bond cleavage in CH3OH* to yield CH2OH* and H* on Mo(321) with an acetylacetonate adlayer of 1.8 ligands nm⁻², 1.67 nm² cell, acac: acetylacetonate by harmonic transition-state theory on optB88-vdW//rev-vdW-DF2 (remark: the same calculation in rev-vdW-DF2 missed its lab check on clean surfaces' barriers; the layer has a lower arrangement that the search missed; any barrier to entering the layer is left out) => log10 of the reactive sticking probability at 300 °C, assuming no blocking by the layer -0.4